First-principles data

crystal  space group  system  functional  remark  result
CsOsF6  R-3  -  r²SCAN  -  energy of formation -2.4 eV per atom
Cd1 Cu2 Ge1 S1 Se1 Te2  Cm, no. 8  -  HSE  -  calculated smallest direct gap 0.689 eV
CoSn2  Fm-3m  -  r²SCAN  without LO-TO splitting  top optical phonon 185 cm⁻¹
Br1 Cs1 F2  R-3m, no. 166  -  PET-MAD-S 1.6 (machine-learned potential)  doubtful: it relaxed to a cell whose proportions differ from the given one's by over 8%  lowest optical phonon at the zone centre (negative if imaginary) 57.21 cm⁻¹
Ba3 O9 Sc4  R-3m, no. 166  -  HSE  -  calculated smallest direct gap 5.266 eV
Ag1 Ta3  Pm-3n, no. 223  -  HSE  -  volume 18 Å³ per atom
CaZn4Te5  I-4m2  -  HSE  -  calculated band gap 2.1 eV
Cd2 Mg1 Se3  P-3m1, no. 164  at the lattice parameters of MgCd2S3  HSE  -  calculated smallest direct gap 1.883 eV
Ag2 Li1 Pd1 Zr8  I4/mmm, no. 139  -  SCAN  doubtful: it includes the strain energy of another functional's geometry  energy of formation -0.2 eV per atom
Rh3 Si1  P4/mmm, no. 123  -  GGA-PBEsol  -  density of states within about 0.2 eV of the Fermi level 1.333 states/eV per atom; mean Fermi velocity 2.679 10⁵ m/s; spin polarisation near the Fermi level -15.25 %; shear modulus (Hill average) 107.5 GPa; Young's modulus (Hill average) 282.5 GPa; elastic constant C11 400.8 GPa
CoAl5  P4/mmm  -  MACE-MPA-0 (machine-learned potential)  -  elastic constant C44 31.44 GPa; Poisson's ratio (Hill average) 0.330; longitudinal speed of sound in a polycrystal 6.397 km/s; transverse speed of sound in a polycrystal 3.223 km/s; elastic Debye temperature 438.7 K
Hf1 Rh2 Ta1  P-1, no. 2  -  optB88-vdW  -  density of states within about 0.4 eV of the Fermi level 0.676 states/eV per atom
Pd2 Pt1 Si2  P4/mbm, no. 127  -  GGA-PBEsol  -  density of states within about 0.2 eV of the Fermi level 0.168 states/eV per atom; shear modulus (Hill average) 43.20 GPa; Young's modulus (Hill average) 120.9 GPa; elastic constant C11 272.7 GPa; elastic constant C12 167.4 GPa; elastic constant C13 187.5 GPa
Mo5 W1  Cmmm, no. 65  -  EAM (force field)  -  lowest optical phonon at the zone centre (negative if imaginary) 124.6 cm⁻¹
Mg5 O6 Zn1  R32, no. 155  -  OFR2  -  volume 11 Å³ per atom
Al1 Hf1 Ir1 Mg1  F-43m, no. 216  -  r²SCAN  -  energy of formation -0.6 eV per atom
LaAg2Al2  I4/mmm  +0.75% biaxial strain in the (110) plane  PET-MAD-S 1.6 (machine-learned potential)  doubtful: it relaxed to a cell whose proportions differ from the given one's by over 8%  volume 21 Å³ per atom
Cs3TaS2Se2  Fmm2  +2% biaxial strain in the (001) plane  r²SCAN  without LO-TO splitting  top optical phonon 430 cm⁻¹
AlB2-type MnB2  P6/mmm  +0.75% uniaxial strain along [1-100]  MACE-MPA-0 (machine-learned potential)  -  highest zone-centre vibration of the computed cell 863.8 cm⁻¹; energy relative to the unstrained cell 0.569 meV/atom; uniaxial stress, positive in tension 3.376 GPa
C2 Zr3  P-3m1, no. 164  -  GGA-PBEsol  -  energy of formation -0.8 eV per atom
Bi1 S1 Sb1 Se2  P3m1, no. 156  -  optPBE-vdW  -  elastic constant C13 13.53 GPa; elastic constant C33 31.22 GPa; elastic constant C44 6.56 GPa; Poisson's ratio (Hill average) 0.290
ordered Ga0.25Al0.75Sb  R3m, no. 160  -  PET-MAD-S 1.6 (machine-learned potential)  -  volume 29 Å³ per atom
F6 Li2 Mo1 Na1  R-3, no. 148  -  mBJ  -  net moment 0.3 μB per atom
La1 O2 Te1 Y1  I4mm, no. 107  -  SCAN+rVV10  -  hole mass (harmonic mean over directions) 0.484 m_e
Ag1 Hf2 W1  P4/mmm, no. 123  -  HISS  -  calculated band gap 0.0 eV
Nb1 O6 Rb2 Ta1  Imm2, no. 44  -  r²SCAN  -  volume 14 Å³ per atom
F6 Pb1 Pd1  R-3, no. 148  (0001) plane strained biaxially by +1%  HSE  doubtful: it relaxed to a cell whose proportions differ from the given one's by over 8%  lowest optical phonon at the zone centre (negative if imaginary) 55.45 cm⁻¹
Au1 Cs1 S3  C2/c, no. 15  -  HSEsol  -  calculated band gap 2.9 eV
Ba4 Br1 Sb1 Te2  I4/mmm, no. 139  -  MS1  -  volume 44 Å³ per atom
MgRh2  Fd-3m  -  HSE  -  energy of formation -0.3 eV per atom
Cl1 F2 Na3  P-3m1, no. 164  -  WC  -  lowest optical phonon at the zone centre (negative if imaginary) 105.7 cm⁻¹
S4 Sn1 Ti1  I-4, no. 82  -  GGA-PBEsol  doubtful  mean electronic relative permittivity 7.308; mean lattice thermal conductivity at 300 K 1.030 W/(m K); lattice thermal conductivity along the c axis at 300 K 1.431 W/(m K); mean lattice thermal conductivity at 300 K with a single isotope of each element 1.033 W/(m K); long-wavelength refractive index (mean over directions) 2.703